DFT results

Task: estimate the DFT-r2SCAN result for the Σ65 (740)[001] symmetric tilt grain boundary in fcc Al.
Answer: shortest Al-Al distance 2.53 Å

Task: estimate the DFT-PBEsol result for wurtzite GaN with Mg on 4.17% of the cation sites and O on 4.17% of the anion sites (0 GPa, one Ga<sub>46</sub>Mg<sub>2</sub>N<sub>46</sub>O<sub>2</sub> quasirandom supercell, spatially uniform +P to −P switching through P6_3/mmc) (remark: not checked against measurements).
Answer: switching barrier 425.6 meV per formula unit and energy of the reversed state relative to the start, with the dopants left in place 0.4 meV per formula unit

Task: estimate the PBEsol ΔSCF on r2SCAN+rVV10 geometries result for an F atom (in F3Si; bonded to Si; one of 2 alike) of reacted SiF4 (split into F3Si (on O and Zr) and F (on Zr)) on ZrO<sub>2</sub>(-111) (monoclinic, clean surface) (areal coverage of 0.75 per square nanometer) (remark: its lab check passed, but had no case like this; other products may be lower).
Answer: core-level F 1s binding energy (from the vacuum level of the adsorbate-free surface, calibrated to one measured line) 692.49 eV

Task: estimate the HSE06-D3(BJ)//r2SCAN+rVV10 result for the reaction O-H* + O-Hf(NEtMe)3* → (O)2Hf(NEtMe)2* + HNEtMe (later ligand exchange; following O-H* + Hf(NEtMe)4 → O-Hf(NEtMe)3* + HNEtMe; the grafted Hf is bonded to two O of the surface) on amorphous InGaZnO4 with 6.9 OH per nm² (1.16 nm² cell) (remark: r2SCAN+rVV10 missed its lab check on barriers; a higher saddle may lie on the way; may be largely strain; one patch of a glass that a learned potential made; other bonds change too).
Answer: overall barrier (largest rise from any state to a later one, desorption included) 2.48 eV

Task: estimate the HSE06 on r2SCAN+rVV10 geometries result for calcium and hafnium co-doped AlN, rocksalt phase, at 8.33% and 8.33% of the cation sites, respectively (fully relaxed Al<sub>40</sub>Ca<sub>4</sub>Hf<sub>4</sub>N<sub>48</sub> supercell, one special quasi-random structure) (remark: the same calculation in r2SCAN+rVV10 missed its lab check).
Answer: energy relative to the wurtzite phase 274.0 meV per formula unit

Task: estimate the PBEsol on r2SCAN+rVV10 geometries result for a vacuum-separated Hf<sub>0.5</sub>Zr<sub>0.5</sub>O<sub>2</sub> (001) slab containing 6 cation planes and constructed from the antipolar orthorhombic structure (space group Pbca) (Miller indices referred to a 10.0 × 5.2 × 5.1 Å cell, alternating Hf and Zr planes, under -1.5% biaxial strain, clean surfaces) (remark: not checked against measurements).
Answer: surface energy (mean of both faces, relative to the equally strained crystal) 1.70 J/m², energy relative to the bulk monoclinic (P21/c) phase without strain 512.1 meV per cation, energy of the equally strained crystal that it was cut from relative to the bulk monoclinic (P21/c) phase without strain 60.8 meV per cation and magnitude of the difference between its faces' vacuum levels 0.00 eV

Q: What does DFT-r2SCAN give for N_O in amorphous In-Zn oxide (In:Zn = 2:1) (E<sub>F</sub> = E<sub>C</sub>, relative to ½N<sub>2</sub> and ½O<sub>2</sub>, O site with In neighbors at 2.05, 2.10, 2.20 and 2.34 Å in the pristine host) (remark: a learned potential made the glass; not checked against measurements, and a related check on crystals missed; one site in one model; in a larger cell the conduction band may take its electrons)?
A: The formation energy (charge -1) is 5.47 eV.

Q: What does transition-state theory on rev-vdW-DF2//r2SCAN+rVV10 give for SiH2I2 adsorbed on a full inhibitor layer of (dimethylamino)trimethylsilane (bound by SiMe3(NMe2) → SiC5H14N* + ½ H2; 2.0 per nm²) on bare W(110) (1.48 nm² cell, gas at 10 Pa) (remark: not checked against measurements; with estimated vibrations)?
A: The log10 of the equilibrium fractional coverage by the intact molecule, ignoring reactions (400 °C) is -10.9.

Task: estimate the r2SCAN+rVV10 result for H<sub>2</sub>O on the Si(100)-(2×1):Cl surface, one Cl on every dimer atom (coverage 0.85 × 10¹⁴ cm⁻², molecular state).
Answer: shortest hydrogen bond (O-H···Cl, from the adsorbate's H to the acceptor) 2.33 Å and largest change in O-H bond length on adsorption 0.008 Å

Task: estimate the RPBE//rev-vdW-DF2 result for the reaction Mo(N(CH3)2)2(NH2)* → Mo(HN(CH3)2)(N(CH3)2)(NH)* on Mo/N-terminated β-Mo2N(001).
Answer: activation barrier from the adsorbed reactant 1.12 eV

Task: estimate the r2SCAN-D4//ωB97X-D3(BJ) result for the gas-phase dissociative electron attachment e⁻ + Ga(SiH3)2 → Ga(SiH3) + SiH3⁻ (remark: not checked against measurements).
Answer: thermochemical threshold energy at 0 K 0.29 eV

Q: What does transition-state theory on r2SCAN+rVV10 give for the reaction O-H* + Ru(PhEt)(Et-chd) → O-Ru(Et-chd)(PhEt·H)* (Ru(PhEt)(Et-chd) = (1-ethyl-1,4-cyclohexadiene)(ethylbenzene)ruthenium) on methylated amorphous SiO<sub>2</sub> as a model for SiOCH, with 2.8 Si–CH<sub>3</sub> nm⁻² and 1.4 OH nm⁻² (10 Pa gas pressure, 1.45 nm² cell) (remark: this method missed its lab check on sticking probabilities; a lower path may exist; one patch of a glass that a learned potential made; the product can fall back, so it assumes a further step that takes 1 s; the slab may have a lower form; with estimated vibrations)?
A: The log10 of the net rate per site in s⁻¹, ignoring competing reactions (150 °C) is -13.1, the log10 of the net rate per site in s⁻¹, ignoring competing reactions (250 °C) is -13.7, the log10 of the net rate per site in s⁻¹, ignoring competing reactions (350 °C) is -14.1 and the log10 of the net rate per site in s⁻¹, ignoring competing reactions (450 °C) is -14.4.